Calculated properties

Pb5SSe3Te (I4mm), (100) surface, 8.7 Å film by TPSS (remark: doubtful: it includes the strain energy of another functional's geometry) -> surface energy σ 0.24 J/m2
KInSbH (R3m), (11-20) surface, 13.6 Å film by r²SCAN+D3(BJ) -> surface energy σ 0.49 J/m2
Au6Ag5Ge (C2/m), (010) surface, 4.3 Å thick film by DFT-r2SCAN -> surface energy σ 1.07 J/m2
In5P2As3 (C2), (100) surface, 19.0 Å thick film by DFT-r2SCAN -> surface energy σ 0.93 J/m2